Simulation summary

compound & space group & functional & remark & orientationally averaged electronic relative permittivity ε$_r$,∞ & polarization-averaged long-wavelength refractive index \\
\hline
ZnZrPbO5 & P-1 & GGA-PBEsol & doubtful & 6.186 & 2.487 \\